When the aqueous conversion of [InCl2(H2O)4]⁺ (octahedral, singlet) to [InCl2(H2O)5]⁺ (pentagonal bipyramidal, singlet) (stoichiometry completed with H₂O(l)) is calculated with PBE0-D3(BJ)/SMD//B3LYP-D4 with no outer waters (remark: not checked against measurements), the standard ΔG at 25 °C is 25.9 kJ mol⁻¹. We ran DFT-r2SCAN on an O atom (bonded to 3 Ga; 3.56 Å from the defect) at interstitial H (charge +1; as a hydroxyl; nearest metals Ga at 2.4 Å, Ga at 2.5 Å, Ga at 2.6 Å, Ga at 2.6 Å and Ga at 2.7 Å) in amorphous Ga₂O₃ (a-Ga₂O₃) (remark: not checked against measurements; a learned potential made the glass; without the cell's charged background, about 0.2 eV higher per unit of positive charge; with the core hole its sign may differ) and found that its initial-state contribution to the O 1s binding energy shift from the average over O atoms in the defect-free film is -0.58 eV and its O 1s BE shift (initial state only, same atom, defective minus pristine) is 0.13 eV. When an O atom (bonded to 4 Zn; 2.98 Å from the defect) at interstitial H (charge +1; as a hydroxyl; nearest metals Zn at 2.3 Å, In at 2.5 Å, Zn at 2.7 Å, Zn at 2.7 Å and Zn at 2.8 Å) in In-Zn-O in the amorphous phase (In:Zn at. ratio 1:3) is calculated with DFT-r2SCAN (remark: such values missed their lab check; a learned potential made the glass; includes a lasting rearrangement of the glass), the ¹⁷O QCC (C_Q) is -1.86 MHz and the electric-field-gradient (EFG) asymmetry η is 0.68. We ran rev-vdW-DF2//r2SCAN+rVV10 on the reaction O-H* + MoO2Cl2 → O-MoO2Cl* + HCl at a full inhibitor layer of acetylacetone (enol) (bound by Hacac + OH* → C5H7O2* + H2O; 3.0 per nm²), less one molecule per cell, on monoclinic ZrO₂(1̄11), hydroxylated (4.5 bridging OH per nm²) (1.33 nm² surface unit cell) (remark: not checked against measurements; the reference layer relaxed to a lower form) and found that its ΔEr for non-interacting reactants going to non-interacting products is -0.91 eV. When the etch step (*NH)3SiF + HF(g) → (*NH)2SiF2 + *NH2 (HF breaking the Si-N back bond; NH in place of three of the site's O neighbours) on OH-terminated α-cristobalite SiO₂(101) (4.9 single silanols/nm²) (surface unit cell of 1.63 nm²) is calculated with ωB97M-V//r2SCAN+rVV10 (remark: r2SCAN+rVV10 missed its lab check on barriers), the intrinsic activation energy (relative to the adsorbed reactant) is 1.16 eV, the transition-state energy vs. reactants at infinite separation is 0.54 eV and the reverse reaction barrier is 1.06 eV. We ran HSE06 on r2SCAN+rVV10 geometries on monoclinic HfO₂ (P21/c) (in-plane lattice fixed to the polar phase's (011) plane at 0% biaxial strain, most stable orientation of this phase) (remark: not checked against measurements) and found that its computed energy band gap is 6.0 eV. We ran r2SCAN+rVV10//rev-vdW-DF2 on the reaction NH3* + O* → NH2* + OH* on Co(0001) (remark: the same calculation in rev-vdW-DF2 missed its lab check; a lower minimum lies just before the saddle) and found that its activation energy Ea (reference: reactants adsorbed separately) is 0.70 eV. We ran DFT-r2SCAN on a Ge dangling bond (backed by two Si and one Ge) with added H near the interface of SiO2 on relaxed Si0.25Ge0.75(001) (0.9 angstroms inside the Si₀.₂₅Ge₀.₇₅ from interface 1) (remark: one site in one model; a lower structure may be missing; the same calculation in HSE06 missed its lab check) and found that its binding energy (positive if bound) relative to interstitial H 8.6 Å into the Si0.25Ge0.75 (Fermi level at the VBM of Si0.25Ge0.75) is 2.24 eV, its binding energy (positive if bound) relative to interstitial H 8.6 Å into the Si0.25Ge0.75 (Fermi level at mid-gap of Si0.25Ge0.75) is 2.12 eV and its binding energy (positive if bound) relative to interstitial H 8.6 Å into the Si0.25Ge0.75 (Fermi level at the CBM of Si0.25Ge0.75) is 1.64 eV.